First-principles data

HCHO(ads) on Si-terminated MoSi₂(112), tetragonal phase; rev-vdW-DF2; zero-point energy change on adsorption (ΔZPE) 0.11 eV; Bader charge on the adsorbate (net) -1.39 e; work function change upon adsorption at one adsorbate per 1.24 nm² -0.13 eV; highest harmonic vibrational frequency of the adsorbate 2995 1/cm
cyclo[CH2CH2CH2CHCH] adsorbed on Ni/Si-terminated NiSi(111); rev-vdW-DF2; zero-point energy change on adsorption (ΔZPE) 0.05 eV; Bader charge on the adsorbate (net) -1.15 e; work function change upon adsorption at one adsorbate per 1.16 nm² -0.47 eV; highest harmonic vibrational frequency of the adsorbate 2990 1/cm
CHCCHCO(ads) on Ru(10-11); rev-vdW-DF2; zero-point energy change on adsorption (ΔZPE) 0.06 eV; Bader charge on the adsorbate (net) -1.17 e; work function change upon adsorption at one adsorbate per 0.93 nm² -0.41 eV; highest harmonic vibrational frequency of the adsorbate 3083 1/cm
SiH₃Cl(ads) on Mo(321); rev-vdW-DF2 (remark: some starts fell apart, so it may be short-lived); zero-point energy change on adsorption (ΔZPE) -0.05 eV; Bader charge on the adsorbate (net) -0.83 e; work function change upon adsorption at one adsorbate per 1.11 nm² 0.13 eV; highest harmonic vibrational frequency of the adsorbate 2132 1/cm
Zn(C₂H₅)(hfac)* on Ir(111), hfac: hexafluoroacetylacetonate; rev-vdW-DF2 (remark: some starts fell apart, so it may be short-lived); zero-point energy change on adsorption (ΔZPE) -0.04 eV; Bader charge on the adsorbate (net) -0.26 e; work function change upon adsorption at one adsorbate per 1.61 nm² -0.24 eV; highest harmonic vibrational frequency of the adsorbate 3002 1/cm
SiHI₃ adsorbed on the silicon-terminated (021) face of the C49 polymorph of TiSi₂ (a axis shortest, b axis longest); rev-vdW-DF2; zero-point energy change on adsorption (ΔZPE) 0 eV; Bader charge on the adsorbate (net) -0.13 e; work function change upon adsorption at one adsorbate per 1.36 nm² -0.35 eV; highest harmonic vibrational frequency of the adsorbate 2116 1/cm